MgCoAu₂B (P4/mmm, #123) by PBEsol+SOC -> total magnetic moment per atom 0.2 μB per atom
FeRh₃ (P6₃/mmc, #194), at the lattice parameters of NbRh₃ by r²SCAN -> total magnetic moment per atom 1.1 μB per atom
Fe₃Ni₂ (P3̄m1, #164), at the lattice parameters of Al₃Ni₂ by rSCAN -> total magnetic moment per atom 2.1 μB per atom [experiment: unstrained Fe0.6Ni0.4 (alloy, Fm-3m): saturation moment per atom = 1.82 μB]
TiBr2Cl (Ama2) by LDA -> total magnetic moment per atom 0.0 μB per atom
Mn₆RuPd (Pm3̄, #200) by OFR2 (remark: not the ground state; doubtful) -> total magnetic moment per atom 2.6 μB per atom
Fe₈GaC₄ (I4/m, #87) by r²SCAN -> total magnetic moment per atom 1.0 μB per atom
La₂CrRu₃P₄ (P4̄m2, #115) by LDA+SOC -> total magnetic moment per atom 0.2 μB per atom
FeRh₂Ga (P4/mmm, #123) by WC -> total magnetic moment per atom 1.0 μB per atom
ErSnO (P4/nmm, #129) by TASK -> total magnetic moment per atom 0.9 μB per atom
VMnIrRh (Pmmm, #47), (001) biaxial strain, ε∥ = +4.5%, ε⊥ = 0 by r²SCAN (remark: doubtful) -> total magnetic moment per atom 0.6 μB per atom
CoCr2Se4 (C2/m), -1.5% biaxial strain in the (001) plane by GGA-PBEsol -> total magnetic moment per atom 0.8 μB per atom
calcite-type nickelous carbonate by r²SCAN (remark: not the ground state) -> total magnetic moment per atom 0.4 μB per atom